Calculated properties

When orthorhombic Nb₂Ru₃Ga (Cmmm) is calculated with r2SCAN meta-GGA, the ⟨q_Bader⟩(Nb) is 1.24 e, the ⟨q_Bader⟩(Ru) is -0.94 e and the ⟨q_Bader⟩(Ga) is 0.35 e.
When CuAgGa (P4/nmm) is calculated with r2SCAN meta-GGA, the ⟨q_Bader⟩(Cu) is -0.11 e, the ⟨q_Bader⟩(Ag) is -0.09 e and the ⟨q_Bader⟩(Ga) is 0.20 e.
We ran r²SCAN+rVV10 on hexagonal Ti₃AsTe₃ (P6₃/m) and found that its ⟨q_Bader⟩(Ti) is 1.40 e, its ⟨q_Bader⟩(As) is -1.46 e and its ⟨q_Bader⟩(Te) is -0.92 e.
We ran r²SCAN+rVV10 on C6H13ClN2 (Cmc21) and found that its ⟨q_Bader⟩(C) is 0.29 e, its ⟨q_Bader⟩(H) is 0.09 e, its ⟨q_Bader⟩(N) is -1.06 e and its ⟨q_Bader⟩(Cl) is -0.77 e.